{"formula": "TiV3Co8", "sg": "P-4m2", "case": "on the lattice of TiV3Cr8", "xc": "r²SCAN", "mean distance to the closest neighbouring atom [angstrom]": 2.477, "mean distance d_avg of the 6 nearest atoms from the Co site [angstrom]": 2.365}
{"formula": "BaCaMo2O8", "sg": "No. 82", "xc": "SevenNet-l3i5 (machine-learned potential)", "bulk modulus B [GPa]": 61}
{"formula": "C9H8BrNO", "sg": "P-1", "case": "at 2 GPa", "xc": "rVV10", "computed bandgap energy [eV]": 2.6}
{"formula": "La3CuSiSe7", "sg": "No. 173", "xc": "GGA-PBEsol", "a [angstrom]": 10.62, "lattice parameter c [angstrom]": 6.035, "D_calc [g cm⁻³]": 5.975, "mean distance to the closest neighbouring atom [angstrom]": 2.475, "experiment": "a = 10.61 Å (hexagonal), density = 5.836 g/cm³ (hexagonal, calculated from X-ray cell)"}
{"formula": "Mn2Al3Ga3", "sg": "No. 21", "xc": "v2-sregTM", "net magnetization [μ_B/atom]": 0.5}
{"formula": "Ba4AgAu2Bi", "sg": "No. 160", "case": "ordered R3m structure with 50% unlike-atom pairs", "xc": "PET-OMat-S (machine-learned potential)", "E − E(R-3m ordering) [meV/atom]": -1.932}
{"formula": "VReSe4", "sg": "No. 8", "case": "under 2 GPa pressure", "xc": "r²SCAN+D3(BJ)", "atomic volume [Å3/atom]": 19}
{"formula": "YPd4Cu2In", "sg": "No. 166", "xc": "PET-OMAD-S (machine-learned potential)", "atomic volume [Å3/atom]": 16}
{"formula": "SrLaZn2Si2", "sg": "No. 164", "case": "(0001) in-plane biaxial strain of +2.25%, no out-of-plane cell relaxation", "xc": "DFT-LDA", "electronic DOS in a window of about ±0.2 eV centered on the Fermi energy [states/eV per atom]": 0.436}
{"formula": "HfPdHg2", "sg": "No. 123", "xc": "PBEsol+DMFT", "maximum long-time d-shell magnetic moment in the paramagnetic phase [μ_B]": 0.017, "maximum equal-time d-shell moment [μ_B]": 0.709, "quasiparticle mass renormalization": 1.006}
{"formula": "KTlI2", "sg": "R-3m", "case": "at 6 GPa", "xc": "vdW-DF-cx", "remark": "doubtful: it relaxed to a cell whose proportions differ from the given one's by over 8%", "harmonic mean of the directional hole effective masses [m₀]": 0.549}
{"formula": "Pd3Al", "sg": "No. 139", "xc": "r²SCAN-L", "atomic volume [Å3/atom]": 15}
{"formula": "TaCo2Pd", "sg": "No. 59", "xc": "r²SCAN", "electronic DOS in a window of about ±0.2 eV centered on the Fermi energy [states/eV per atom]": 0.868, "spin polarisation near the Fermi level [%]": -45.83, "largest atomic spin magnetic moment [μ_B]": 1.327}
{"formula": "CuIn6Sb2", "sg": "P-6", "xc": "PET-OMAD-S (machine-learned potential)", "configurational energy relative to the ordered P-62m structure containing 50% unlike pairs [meV/atom]": 23.27}
{"formula": "AmCl3 (americium(III) chloride)", "sg": "No. 176", "xc": "PBEsol+SOC", "remark": "doubtful", "computed bandgap energy [eV]": 0.0}
{"formula": "SrCaCd4Al4N8", "sg": "No. 1", "xc": "r²SCAN", "remark": "doubtful", "harmonic mean of the directional hole effective masses [m₀]": 1.215}